(101) surface of α-cristobalite SiO2 with a single-silanol density of 4.9 nm⁻², N atom (in C7H11NZr; bonded to 2 C and Zr; accepting an H bond from O) of the adsorbed product of the step O-Zr(C5H5)(NMe2)2* + H → O-Zr(C5H5)(NMe2)* + HNMe2 (earlier: ZrCp(NMe2)3 binds at O-H and loses NMe2 as HNMe2), surface coverage 0.61 nm⁻²; PBEsol ΔSCF on r2SCAN+rVV10 geometries (remark: its lab check passed, but had no case like this; the product may have lower forms); nitrogen 1s ionisation energy referred to the adsorbate-free surface's vacuum level after calibration against a single measured line 403.14 eV
β-Si3N4(0001) with 6.0 NH2 and 6.0 NH per nm², surface N atom (bonded to H and Si, and to Ta of the adsorbate; donating an H bond to N; 0.1 Å above the adsorbate-free surface's top heavy atom) beside the adsorbed product of the step N-Ta(NMe2)4* + NH3 → N-Ta(NH2)(NMe2)3* + HNMe2 (earlier: Ta(NMe2)5 binds at N-H and loses NMe2 as HNMe2), coverage 0.67 per nm²; PBEsol ΔSCF on r2SCAN+rVV10 geometries (remark: its lab check passed, but had no case like this; the product may have lower forms); nitrogen 1s ionisation energy referred to the adsorbate-free surface's vacuum level after calibration against a single measured line 401.05 eV; binding energy offset of the nitrogen 1s photoemission peak from the substrate's own peak 0.50 eV
Si(100)-(2×1), with one OH and one H on each dimer, and every OH on the same side of the row, N atom (in C9H24HfN3; bonded to 2 C and Hf; one of 3 alike) of the adsorbed product of the step O-H* + Hf(NEtMe)4 → O-Hf(NEtMe)3* + HNEtMe, coverage 0.85 per nm²; r2SCAN ΔSCF on r2SCAN+rVV10 geometries (remark: its lab check passed, but had no case like this; the product may have lower forms); nitrogen 1s ionisation energy referred to the adsorbate-free surface's vacuum level after calibration against a single measured line 402.46 eV
pristine ruthenium (0001) substrate, N atom (bonded to N, and to Ru of the surface) of intact adsorbed N2, surface coverage 0.99 nm⁻²; PBEsol ΔSCF on r2SCAN+rVV10 geometries; N 1s XPS peak position on a Fermi-referenced binding-energy scale calibrated with one measured line 400.29 eV